Task: estimate the PBEsol result for $\mathrm{Ni_{i}}$ diffusion in theta-alumina (path: the lowest for long-range travel along one line, charge 0) (remark: not checked against measurements).
Answer: migration barrier 0.43 eV, migration volume (positive if pressure raises the barrier) -0.7 Å³, slope of the migration barrier with tensile biaxial strain in the (001) plane 36 meV/% and slope of the migration barrier with tensile strain under uniaxial stress along [100] -7 meV/%

Task: estimate the optB88-vdW//rev-vdW-DF2 result for the reaction chd* → cyclo[CH2CHCHCHCHCH]* + H* on Ru(0001) precovered with 2.9 tmm per nm² (1.02 nm² cell, chd: 1,3-cyclohexadiene, tmm: trimethylenemethane) (remark: the same calculation in rev-vdW-DF2 missed its lab check on clean surfaces' barriers; it binds differently on the clean surface).
Answer: energy of the transition state less that on the clean surface, both relative to the gas 3.06 eV

Task: estimate the LAK on r²SCAN geometries result for a Ga atom (bonded to 4 O; 2.61 Å from the defect) at interstitial H (charge -1; as a hydroxyl; nearest metals In at 2.5 Å, In at 2.6 Å, Ga at 2.6 Å, In at 2.6 Å and In at 2.8 Å) in amorphous InGaZnO_x (In/Ga/Zn molar ratio 3/2/1) (remark: such values missed their lab check; a learned potential made the glass; it may ionize in a larger cell; metals trap two of the electrons, and in HSE06 such forms are almost never as stable as charge +1).
Answer: quadrupole coupling C_Q of ⁷¹Ga 17.7 MHz

Q: What does rev-vdW-DF2 give for Cl abstraction from adsorbed SiClOC(CH$_{3}$)(CHC(CH$_{3}$)(O)) to give adsorbed SiOC(CH$_{3}$)(CHC(CH$_{3}$)(O)) and adsorbed Cl on the Sc/Si-terminated ScSi(010) surface (axes c < a < b)?
A: The Si-Cl distance in the transition state (breaking bond) is 2.78 Å, the magnitude of the transition state's imaginary frequency (rigid slab) is 67 cm-1, the net Bader charge on the adsorbate in the transition state is -2.09 e and the zero-point correction to the forward barrier is -0.02 eV.

Task: estimate the LAK with a full core hole on r²SCAN geometries result for an O atom (neighbours Zn at 1.95 Å (which has 4 O), Ga at 1.97 Å (5 O), In at 2.07 Å (5 O)) in amorphous InGaZnO_x (In/Ga/Zn molar ratio 4/2/3) (quenched structure 6, no defects, broadening of 1 eV, energy axis shifted so the ZnO peak matches experiment) (remark: such values missed their lab check; a learned potential made the glass).
Answer: onset of the O K-edge absorption (where the cross-section reaches 0.25 Mb) 531.49 eV, centroid of the O K-edge absorption (over 528 to 548 eV) 538.49 eV, peak energy of the O K-edge absorption (1st of 5 peaks) 533.8 eV, peak energy of the O K-edge absorption (2nd of 5 peaks) 535.4 eV, peak energy of the O K-edge absorption (3rd of 5 peaks) 537.9 eV and peak energy of the O K-edge absorption (4th of 5 peaks) 540.4 eV

Task: estimate the r²SCAN+rVV10//rev-vdW-DF2 result for the CH$_{3}$O adsorbate on the Rh(111) slab with a pre-existing adlayer of 1.9 Cp rings/nm² (surface cell area 1.57 nm²) (remark: the same calculation in rev-vdW-DF2 missed its lab check on clean surfaces; the slab's lower magnetic state isn't used).
Answer: formation energy (against CH4(g), H2O(g) and H2(g)) 0.96 eV

Task: estimate the RPBE on r²SCAN geometries result for Be dissolved in orthorhombic rhodium silicide (Pnma, no. 62) (rich limits from the elemental reference phases or the onset of spontaneous vacancy formation, neglecting secondary compound phases) (remark: the same calculation in r2SCAN missed its lab check).
Answer: equilibrium activation energy of diffusion by Si vacancies, from its most stable site (Rh-rich) 1.89 eV and equilibrium activation energy of diffusion by Si vacancies, from its most stable site (Si-rich) 4.26 eV

Q: What does HISS give for nitrogen interstitial close to the amorphous Al$_{2}$O$_{3}$/amorphous InGaZn$_{4}$O$_{7}$ interface (1.7 Å into the amorphous InGaZn4O7 from interface 1, bonded to 1 Al + 2 O at charge +3, bonded to 1 O + 3 Zn at charge -1, Fermi level at the VBM of amorphous InGaZn4O7, against N2 molecules) (remark: one site in one model; not converged with the cell's size; its depth differs with its charge; not checked against measurements)?
A: The formation energy (charge +3) is -3.68 eV and the formation energy (charge +2) is -2.04 eV.

Q: What does r²SCAN+rVV10 give for a lone Rh ad-atom on Ag(100)?
A: The distance to the nearest Ag atom (at its lowest site) is 2.62 Å, the height above the clean surface's outermost atom (at its lowest site) is 1.51 Å, the Bader charge (at its lowest site) is -0.15 e and the magnitude of its Hirshfeld spin moment (at its lowest site) is 0.80 μB.

Q: What does harmonic transition-state theory on rev-vdW-DF2 give for the reaction MoH2(EtCp)2* + H* → MoH2(EtCp)* + EtCpH* on Mo(110) precovered with 9.1 H per nm² (1.75 nm² cell, EtCpH: 1-ethylcyclopentadiene) (remark: this method missed its lab check on clean surfaces' barriers; an adsorbate's ring lies on the surface, and has nearly left its metal; the barrier may be too low, as DFT didn't follow the whole path; DFT didn't follow the whole path; may be too fast, as any rise to the separated fragments isn't counted)?
A: The log10 of the forward rate constant in s⁻¹ (200 °C, per site at unit coverages) is -18.8, the log10 of the forward rate constant in s⁻¹ (300 °C, per site at unit coverages) is -13.4 and the log10 of the forward rate constant in s⁻¹ (400 °C, per site at unit coverages) is -9.5.

Q: What does r2SCAN give for a Zn atom (bonded to 4 O; to 3 O without the defect; 3.96 Å from the defect) at an O vacancy (charge 0; the missing O was bonded to 1 In and 3 Zn; nearest metals Zn at 1.7 Å, In at 2.4 Å, Zn at 2.4 Å, Zn at 2.7 Å and Zn at 3.0 Å) in amorphous oxide of In and Zn in the atomic ratio 1:2 (remark: not checked against measurements; a learned potential made the glass; with the core hole its sign may differ)?
A: The initial-state Zn 1s binding-energy shift (relative to its element's mean in the defect-free film) is -0.19 eV and the initial-state Zn 1s binding-energy shift (relative to the same atom without the defect) is -1.01 eV.

Task: estimate the r²SCAN+rVV10 result for the reaction Si-O + H2S → Si-SH + H-O of one molecule with one Si-O bond in fluorosilicate glass (SiOF) with 7% F (modelled as Si36F8O68) (at one 1.59 Å bond picked as typical, with the attacked Si bonded to 1 F and 3 O, and the leaving O to 2 Si at an angle of 153° to the bond) (remark: the glass is a bond-switching model; the attacked bond doesn't fully break).
Answer: zero-point correction to the reaction energy (from the free gas and the empty glass) 0.15 eV

Task: estimate the r²SCAN molecular dynamics result for the recoil ejection of Si(OH) from the surface of amorphous Si2N2O with 1.7 NH2, 3.4 OH and 3.4 NH per nm² (kick along the outward normal to the group Si(OH) as a whole, which has 1 Si-O and 2 Si-N bonds to the surface and whose Si lies 2.26 Å below the highest atom, 1.18 nm² cell at 0 K, one trajectory after a recoil of 21.47 eV) (remark: a learned potential made the glass).
Answer: gain in potential energy (at 5.66 fs) 2.54 eV, gain in potential energy (at 11.49 fs) 6.01 eV, gain in potential energy (at 18.41 fs) 9.37 eV, gain in potential energy (at 27.08 fs) 11.60 eV, gain in potential energy (at 37.86 fs) 13.58 eV and gain in potential energy (at 51.86 fs) 14.80 eV

Q: What does harmonic transition-state theory on r²SCAN+rVV10//rev-vdW-DF2 give for SiH$_{4}$* → SiH$_{3}$* + H* on Ir(211) precovered with 14.6 F/nm² (surface cell area 1.09 nm²) (remark: the same calculation in rev-vdW-DF2 missed its lab check on clean surfaces' barriers; the layer has a lower arrangement that the search missed; counts from the reactant's rearranged layer; the top may be too high, as its layer is in a higher form than the reactant's; the barrier may be too low, as DFT didn't follow the whole path; any barrier to entering the layer is left out)?
A: The log10 of the reaction probability per collision from the gas (300 °C, if the layer doesn't block it) is 0.0.

Task: estimate the r²SCAN molecular dynamics result for one impact of a neutral 50 eV Ne atom on fluorinated monoclinic HfO2(-111), with 18.3 F per nm² (incident along the normal, on a line that passes 1.14 Å from F 1.0 Å above the top and 1.30 Å from Hf 0.5 Å below the top, slab at 0 K) (remark: not checked against measurements; one trajectory, not a mean).
Answer: relaxed depth of the Ne that stays (below the host's highest atom, negative above it) 1.5 Å, distance from the Ne that stays to the nearest F atom (after relaxing) 2.31 Å, number of the slab's bonds left broken (between the atoms that remain, after relaxing) 16 and number of new bonds in the slab (between the atoms that remain, after relaxing) 11

Q: What does TASK on r²SCAN geometries give for GaAlAs$_{2}$ (P-4m2) containing 1.4×10²¹ C atoms/cm³ in place of 12.5% of the Al atoms (long-range-ordered alloy, regularly spaced neutral dopants, constrained to the pristine r2SCAN cell, no SO coupling) (remark: not checked against measurements)?
A: The calculated mean energy of the majority-spin impurity band in the gap (above the valence band edge) is 1.37 eV, the calculated bottom of the majority-spin impurity band in the gap (above the valence band edge) is 0.94 eV, the calculated top of the majority-spin impurity band in the gap (above the valence band edge) is 1.51 eV, the filling of the majority-spin impurity band in the gap is 87 %, the share on C of the majority-spin impurity band in the gap is 22 % and the share on C's neighbors of the majority-spin impurity band in the gap is 41 %.